the gas-phase dissociative ionization e⁻ + InFI2 → InFI⁺ + I + 2 e⁻; r2SCAN-D4//ωB97X-D3(BJ) (remark: not checked against measurements); thermochemical threshold energy at 0 K: 10.65 eV
freestanding HfO₂ membrane with (001) faces and 6 cation layers, derived from the monoclinic P21/c polymorph, double-sided HCl adsorption, 2 per side per 26 Å² cell; HSE06 on r2SCAN+rVV10 geometries (remark: not checked against measurements); surface energy (mean of both faces, relative to the crystal and free HCl at 0 K): -0.03 J/m2; energy relative to the bulk monoclinic (P21/c) phase and free HCl at 0 K: -7.5 meV per cation; energy change from the bare film (per HCl taken up, negative if favorable): -1.349 eV
free-standing β-Ga₂O₃ (001) slab (C2/m phase) with 6 cation layers, indexed on a 12.2 × 3.0 × 5.8 Å cell, 2×1 cell, with 1 × (O added as a peroxide) on each face per 37 Å² cell; one-shot HSE06 on r2SCAN+rVV10 orbitals and geometries (remark: not checked against measurements; the k-mesh can miss a band edge); ionisation energy (mean of both faces): 8.05 eV; electron affinity (mean of both faces): 4.64 eV; computed band gap (counting any surface states): 3.41 eV
a shorted capacitor of wurtzite Al0.67Sc0.33N (0001) between C-ended TaC(111) electrodes, 8 cation planes thick, ordered alloy with zigzag chains of the rarer cation, rock-salt TaC strained to fit the film, abrupt single-domain model, at the interface that the polarization points away from; r2SCAN+rVV10 (remark: not checked against measurements); areal density of contacts from the film's Sc to the electrode's Ta: 10.9 per nm²; shortest length of contacts from the film's Sc to the electrode's Ta: 3.24 Å; mean length of contacts from the film's Sc to the electrode's Ta: 3.26 Å
zero-bias MIM junction of FE Hf₀.₅Zr₀.₅O₂(111) (Pca2_1) with Ru(0001) on both sides, 6 cation planes thick, ordered alloy, hcp Ru strained to fit the film, abrupt single-domain model, polarization counted from cubic fluorite, with Y in place of all the outermost cations and 1/2 O removed for each outermost cation at its top interface, polarized away from the top interface, at the interface that the polarization points toward; r2SCAN+rVV10 (remark: not checked against measurements); areal density of contacts from the film's O to the electrode's Ru: 6.6 per nm²; shortest length of contacts from the film's O to the electrode's Ru: 2.05 Å; mean length of contacts from the film's O to the electrode's Ru: 2.09 Å; areal density of contacts from the film's Zr to the electrode's Ru: 17.7 per nm²; shortest length of contacts from the film's Zr to the electrode's Ru: 2.98 Å; mean length of contacts from the film's Zr to the electrode's Ru: 3.42 Å
3-layer MoS₂ with AbA BcB CaC stacking, anion positions in capital letters, lowest atomic plane first; rev-vdW-DF2 with spin-orbit coupling (remark: not checked against measurements); share of the conduction band minimum on layer 2 from the bottom: 44 %; share of the conduction band minimum on layer 3 from the bottom: 14 %
N/Mo(100) with 2.5 N atoms nm⁻² adsorbed on the originally clean surface, periodic surface cell, 0.79 nm² in area; rev-vdW-DF2//r2SCAN+rVV10 (remark: r2SCAN+rVV10 missed its lab check on level shifts; r2SCAN+rVV10's magnetism here may be an artefact); work function: 4.11 eV; change in work function from the unmodified surface: -0.25 eV
amorphous InGaZnO₄ with a low mass density of 5.24 g cm⁻³, metal with a share of the trapped electrons at an O vacancy holding one H (charge -1; with two electrons trapped on metals); r²SCAN (remark: such values missed their lab check, which had only other elements; a learned potential made the glass; some sites may ionize in a larger cell; some sites include a lasting rearrangement of the glass; most sites are probably less stable than at charge +1); size of the quadrupole coupling C_Q of ¹¹⁵In (mean over 23 sites where that is In): 286 MHz; size of the quadrupole coupling C_Q of ¹¹⁵In (lowest of 23 sites where that is In): 132 MHz; size of the quadrupole coupling C_Q of ¹¹⁵In (highest of 23 sites where that is In): 442 MHz; scatter (1σ) of the size of the quadrupole coupling C_Q of ¹¹⁵In (over 23 sites where that is In): 82 MHz; size of the quadrupole coupling C_Q of ¹¹⁵In (mean over the 12 sites where it's bonded to 3 O): 303 MHz; size of the quadrupole coupling C_Q of ¹¹⁵In (mean over the 9 sites where it's bonded to 4 O): 277 MHz
amorphous Al2O3 with 7.2 OH per nm², 1-octanethiol adsorbed, 2.22 nm² cell; transition-state theory on ωB97M-V//r2SCAN+rVV10 (remark: not checked against measurements; one patch of a glass that a learned potential made; the slab has a lower form); Arrhenius activation energy of molecular desorption (250 °C): 1.26 eV; log10 of the rate constant of molecular desorption in s⁻¹ (150 °C): 4.4; log10 of the rate constant of molecular desorption in s⁻¹ (250 °C): 7.3; log10 of the rate constant of molecular desorption in s⁻¹ (350 °C): 9.2; log10 of the rate constant of molecular desorption in s⁻¹ (450 °C): 10.6
gaseous In(triaz)3, triaz: 1,3-diisopropyltriazenido; PBE0-D3(BJ); In-N distance (centre to ligand): 2.260 Å; intrinsic atomic orbital charge on the central In: 0.76 e; Bader charge on the central In: 1.76 e
pair of neutral Mn atoms in vacuum, lowest state identified, spin-unrestricted SCF; scalar-relativistic CCSD(T) (remark: unlike r2SCAN's); net number of unpaired spins (2.2 Å apart): 0.00
gas-phase reaction [Mg(OMe)2]2 → 2 Mg(OMe)2; a collision-limit estimate on r2SCAN-D4//PBE0-D3(BJ) (remark: not checked against measurements); log10 of an upper bound on the high-pressure rate constant in s⁻¹ (200 °C): -14.5; log10 of an upper bound on the high-pressure rate constant in s⁻¹ (300 °C): -9.2; log10 of an upper bound on the high-pressure rate constant in s⁻¹ (400 °C): -5.4